Computed values

orthorhombic AlIn3P2Sb2 in Amm2 by DFT-PBEsol => bulk modulus 56 GPa
orthorhombic IrV2Ti in Ama2 by PET-OMAD-S (machine-learned potential) => bulk modulus 206 GPa